Calculated properties

Compound & Space group & Case & Method & Result \\
\hline
Rb₄Pd₂PoSe₂S & Pmm2 & - & vdW-DF3-opt2 & calculated band-gap energy 0.57 eV \\
Pb₃Sn & P4/mmm & - & r²SCAN+rVV10 & mass density 10.40 g/cm3; energy relative to competing phases 51 meV per atom; E_coh per atom 3.14 eV per atom; total DOS at the Fermi energy 0.46 per eV per atom \\
Li₄ZnP₂ & I2₁2₁2₁ & - & r²SCAN+rVV10 & mean linear thermal expansion coefficient at 300 K within the full quasi-harmonic approximation (r2SCAN) 26.7 ppm/°C; proportion of the positive part of the thermal expansion coefficient α at 300 K cancelled by phonons with Grüneisen parameter γ < 0, from the r2SCAN functional 0.00 %; tensile modulus × squared mean CLTE (300 K, r2SCAN with dispersion correction) 61.6 J/(m³ K²) \\
NaCl-type LaO(100) surface & - & - & r²SCAN & E_vac − EF 2.47 eV \\
Li₄CrV₃O₈ & R3̄m & - & r²SCAN+U & volume 8.9 Å³ per atom \\
HgPd3Au4Po4Te6 & C2/m & - & r²SCAN & volume 26.1 Å³ per atom \\
Ti₅Ag₂C₃ & R3̄m & - & phonons alone in PBEsol, at 300 K & electron mean free path at 300 K 4.4 nm \\
Pb₄HfTiO₈ & P4̄b2 & - & r²SCAN with independent particles and HSE06's gap, at long wavelengths & static birefringence Δn (IPA) 0.031; independent-particle refractive index in the long-wavelength limit 2.26 \\
ZnSc₆S₄ & Cmcm & - & r²SCAN & width of the photon-energy interval showing hyperbolic behaviour 0.00 eV; C* (CIE L*C*h) 14; L* value 75; a* (redness/greenness) 6; b* 13; lowest plasma energy ħω_p over all polarisations 2.19 eV \\
Si₁₆BC₁₄N & P1 & - & an optimally tuned hybrid (PBE-based) & tuned amount of Fock exchange in the short range 23.9 %; mean-square spread of the Wannier orbital chosen for optimal tuning 1.99 Å² \\
MgNb2O4 & Pnnm & gap: G0W0, wavelength: 1550, thickness: 500 & G₀W₀@r²SCAN & calculated target G0W0 bandgap for the scissors-shifted spectrum 2.22 eV \\
TiTaIrPtGe₂ & Pmm2 & - & HSE & total magnetic moment per atom 0.00 μB per atom \\